Simulation summary

Compound & Symmetry & Case & Functional & Remark & Result \\
\hline
elementary step NHNH* + * → NHN* + H* on Ru(10-11) & - & - & harmonic transition-state theory on rev-vdW-DF2 & this method missed its lab check on barriers & log10(k_f/s⁻¹) at 200 °C 4.5; log10(k_f/s⁻¹) at 300 °C 6.0; log10(k_f/s⁻¹) at 400 °C 7.2; base-10 logarithm of the per-site reverse rate constant in s⁻¹ at 300 °C and unit coverages 3.5; log10 of the reactive sticking probability at 300 °C 0.0 \\
aqueous conversion of [Cu(C3H4N2)(OH)(H2O)3]⁺ (square pyramidal, doublet, ligand bound by 1 ring N, protonated at ring N) to [Cu(C3H4N2)(OH)(H2O)2]⁺ (square planar, doublet, ligand bound by 1 ring N, protonated at ring N) & - & balanced by liquid water; ligand, in any protonation state: imidazole & r2SCAN-D4/SMD//B3LYP-D4 with no outer waters & not checked against measurements & standard Gibbs energy change (ΔG°, 25 °C) 2.4 kJ/mol \\
a-Al2O3 slab with 7.2 surface OH per nm² & - & reaction O-H* + MoCl5 → O-MoCl4* + HCl at a full inhibitor layer of CF3C2H4SH (bound by CF3C2H4SH + OH* → C3H4SF3* + H2O; 2.7 per nm²), less one molecule per cell,, 1.11 nm² periodic slab, gas held at 10 Pa & transition-state theory on optB88-vdW//r2SCAN+rVV10 & not checked against measurements; an unconfirmed saddle; one patch of a glass that a learned potential made; the slab has a lower form; with estimated vibrations & log10 of the site-normalized net reaction rate in s⁻¹ at 250 °C, with competing channels neglected -1.9; log10 of the site-normalized net reaction rate in s⁻¹ at 400 °C, with competing channels neglected 0.6; log10 of the site-normalized net reaction rate in s⁻¹ at 550 °C, with competing channels neglected 0.1 \\
β-Ga2O3 (C2/m) with La on 8.33% of the Ga sites (3.2×10²¹ cm⁻³) & - & periodic array of neutral dopants, site beside 6 O, at the undoped r2SCAN lattice, no spin-orbit coupling & HSE06 on r2SCAN geometries & not checked against measurements & zone-folding-corrected conduction-band group velocity relative to the undoped band's, at the Fermi level that one electron per dopant would give 1; spectral weight of the unfolded conduction band at the level corresponding to one electron per dopant 81 %; site-projected CB weight on La (at the filling level for 1 electron/dopant) 1.6 %; projected weight of the undoped conduction band on the atom to be replaced, at the level one electron per dopant would reach 4.1 % \\
amorphous In-Ga oxide (In:Ga = 1:2) & - & O atom (bonded to 2 In and 1 Ga at 1.82 to 2.15 Å) (the lower in coupling of 2 such), defect-free, quenched sample 2 & LAK on r2SCAN geometries & such values missed their lab check; a learned potential made the glass & NQCC C_Q for ¹⁷O 3.63 MHz \\
gaseous WI3 & - & name: tungsten triiodide & ωB97M-V//ωB97X-D3(BJ) & - & anion relaxation energy (E_relaxed − E_neutral geometry) -0.49 eV \\
gaseous SOCl2 & - & - & PBE0-D3(BJ) & - & S-O bond length (central atom to ligand) 1.435 Å; S-Cl bond length (central atom to ligand) 2.072 Å; q_IAO of the central S 1.25 e; net atomic charge of the central sulfur atom by Bader partitioning 1.77 e \\
Ir(111) surface with a 1/4 ML (2×2) oxygen overlayer in fcc hollow sites & - & surface Ir atom (bonded to 9 Ir, and to O of the adsorbate; 1.2 Å below the adsorbate-free surface's top heavy atom) beside intact adsorbed SiMe3(OMe), surface coverage 0.98 nm⁻² & RPBE ΔSCF on r2SCAN+rVV10 geometries & its lab check passed, but had no case like this; a bond of the surface opens & binding energy of the Ir 4f7/2 photoemission line (zero at the Fermi level, calibrated using one measured line) 60.64 eV; Ir 4f7/2 CLS relative to the substrate component -0.17 eV \\
SiCl4 on the Si-terminated (10-12) surface of TaSi2 & - & - & r2SCAN+rVV10//rev-vdW-DF2 & the same calculation in rev-vdW-DF2 missed its lab check & binding energy to the surface (negative if bound) -0.42 eV; formation energy w.r.t. HCl(g) + SiH4(g) + H2(g) -3.75 eV \\
Cu & Fm-3m & free-standing (111) slab, 1.24 nm thick,, 6 layers of atoms, upper face decorated with ordered oxygen adatoms (9 nm⁻²), J ∥ [1-21], T = 300 K & RPBE on rescaled r2SCAN geometries & not checked against measurements; functionals differ widely on its moments & width-normalized ballistic conductance at ΔE_F = -0.2 eV 12.6 G₀/nm; width-normalized ballistic conductance at ΔE_F = -0.1 eV 13.6 G₀/nm; width-normalized ballistic conductance at ΔE_F = +0.1 eV 13.9 G₀/nm; width-normalized ballistic conductance at ΔE_F = +0.2 eV 15.5 G₀/nm \\
gaseous ScCl2(SMe) & - & name: dichloro(methanethiolato)scandium & binary-encounter-Bethe (BEB) theory on Hartree-Fock orbitals with an ωB97M-V threshold & not checked against measurements; Hartree-Fock's electronic state may differ from DFT's & total electron-impact ionization cross section at the peak 15.8 Å²; electron energy at which the ionization cross section peaks 68 eV \\
reaction SeO2Br(g) + e⁻ → SeO2⁺(g) + Br(g) + 2e⁻ & - & - & r2SCAN-D4//ωB97X-D3(BJ) & not checked against measurements & E_th (thermochemical, 0 K) 12.03 eV \\